Calculated properties

GGA-PBEsol gives body-centered cubic Mo (remark: not checked against measurements) a ρ₀λ product (constant mean free path approximation) of 5.86 ×10⁻¹⁶ Ω m².